Calculated properties

formula  theory  remark  result
film of A15 Cr3Si (110) on cubic ScNiBi (110)  r²SCAN+rVV10 with HSE06 band edges  this method failed a lab check: a barrier's change between two metals on one substrate  electron barrier 0.19 eV; hole barrier 0.01 eV
Ta on a BP (001) substrate  r²SCAN with HSE06 band edges  this method failed a lab check: a barrier's change between two contacts on one III–V crystal; this method failed a lab check: a barrier's change between two nitrides or other such compounds on Si or Ge  electron barrier 0.47 eV; hole barrier 1.48 eV
V (110)/LiCl (110) (rock salt structure) interface  r²SCAN+rVV10 with HSE06 band edges  -  electron barrier 2.39 eV
Sb (0001) contact to 1L-WSi2N4  r²SCAN+rVV10 with HSE06 band edges  this method failed a lab check: a barrier's change between two contacts, against spectra  electron barrier 1.233 eV; hole barrier 1.461 eV